Calculated properties

BEEF-vdW run on Sr4SSe3 in P2/c, #13, neutral strontium-site vacancy (V_Sr) (next to 2 S and 4 Se), pure-element reservoirs, 32-atom supercell (remark: doubtful: it includes the strain energy of another functional's geometry) finished: defect formation enthalpy ΔHf = 6.7 eV
r²SCAN+SOC run on Zr4PtSi (zirconium platinum silicide) in P4/mcc, #124, tantalum atom occupying a zirconium lattice site (Ta_Zr), doped with 6.25% tantalum finished: DOS within ~0.4 eV of EF = 0.870 states/eV per atom
DFT (PBEsol) run on RhCo8 intermetallic in I4/mmm, #139, (100) slab, 3.7 Å thick finished: electron work function = 4.5 eV
DD-RSH-CAM+SOC run on scheelite CaWO4 finished: theoretical largest Eg near the Fermi energy = 7.559 eV, theoretical gap between the highest occupied and lowest unoccupied levels = 7.559 eV
DFT (LDA) run on SrBiAs (strontium bismuth arsenide) in Cmcm, #63, neutral strontium-site vacancy (V_Sr), periodic cell with 30 atoms (remark: doubtful) finished: DOS within ~0.4 eV of EF = 0.402 states/eV per atom
hybrid DFT (HSE06) run on Ni5As (nickel arsenide) in C2/m, #12, (110) slab, 12.2 Å thick finished: DOS within ~0.2 eV of EF = 0.570 states/eV per atom
hybrid DFT (HSE06) run on Ba3TaSn2O9 (barium tantalum tin oxide) in P2/m, #10, neutral oxygen-site vacancy (V_O) (site 1 of 4), periodic cell with 30 atoms finished: DOS within ~0.4 eV of EF = 0.000 states/eV per atom
HISS run on (001)-oriented scheelite-type ScVO4 surface, 10.5 Å thick finished: EA = 4.8 eV
DFT (PBEsol) run on Sc6InAlN8 (scandium indium aluminum nitride) in P-42m, #111, neutral scandium-site vacancy (V_Sc) (site 2 of 3), periodic cell with 32 atoms (remark: doubtful) finished: highest spin magnetic moment among all atomic sites = 0.017 μ_B
PBEsol+D3(BJ) run on In4P3As in P3m1, #156 (remark: doubtful: the gap is so narrow that the bands may be inverted) finished: hole effective mass (harmonic mean over directions) = 0.069 m₀
PET-MAD-S 1.6 (machine-learned potential) run on HfPtPd2 intermetallic in Cmcm, #63 finished: volume = 16 A^3/atom
hybrid DFT (HSE06) run on Ta2W intermetallic, thin (001)-oriented layer, approx. thickness 10 Å, V instead of the outermost Ta finished: net magnetization = 0.5 Bohr magnetons per atom
DFT (r2SCAN) run on LuSeO3F in P2_1/m, #11, hydrogen atom occupying an oxygen lattice site (H_O) (3-fold site), 1 out of 12 (remark: doubtful: differences from other cells or methods may come from unequal k-meshes, smearings or other settings) finished: highest spin magnetic moment among all atomic sites = 0.178 μ_B
r²SCAN+SOC run on (11-20)-oriented In5NP2Sb2 surface in R3m, #160, 8.4 Å thick finished: ionisation energy = 5.0 eV
HSE06+D3(BJ) run on TaWS2Se2 in Cm, #8, nanosheet, 1 monolayer (remark: doubtful: it includes the strain energy of another functional's geometry) finished: formation energy = -0.8 eV atom⁻¹
DFT (PBEsol) run on CrIr5 in Cmmm, (010) surface, 22.7 Å film finished: net magnetization = 0.1 Bohr magnetons per atom